A Mg substitutional on Si (Mg(Si)) in 3C-carborundum in F-43m (3C polytype, charge +1, spin 3/2, about Td symmetry, nucleus: C with 4 Si at 1.88 to 1.89 Å, 2.92 Å from the atom with the most spin, mean of 12 alike) was studied in DD-PBE0 on HSE06 geometries, where its isotropic ¹³C hyperfine coupling constant equals 2.92 MHz, its dipolar part of the ¹³C hyperfine interaction, (A∥ − A_iso)/2 equals 2.01 MHz and its spin density integrated over the atom's Voronoi cell equals 0.053 electrons. As at a substitutional site paired with interstitial C (As(C)–C(i)) in diamond (carbon) (charge 0, spin 1/2, about Cs symmetry, nucleus: C with 3 C at 1.33 to 1.40 Å, part of the defect and with the most spin) was studied in PBEsol on HSE06 geometries (remark: its atoms moved far from the named sites), where its isotropic ¹³C hyperfine coupling constant equals 48.6 MHz, its dipolar part of the ¹³C hyperfine interaction, (A∥ − A_iso)/2 equals 72.6 MHz and its spin density integrated over the atom's Voronoi cell equals 0.604 electrons.